DFT results

PET-OMat-S (machine-learned potential) predicts that Ag2S3 in Fdd2 (remark: doubtful: it relaxed to a cell whose proportions differ from the given one's by over 8%) has an average volume per atom of 26 A^3/atom.

GGA-PBEsol predicts that AgCd2InS4 in I-42m has a c13 of 55.69 GPa, a c33 of 74.32 GPa, a c44 of 24.71 GPa, a Poisson's ratio ν_H in the Hill approximation of 0.375, a polycrystalline longitudinal sound velocity of 4.147 km s⁻¹ and a polycrystalline transverse sound velocity of 1.853 km s⁻¹.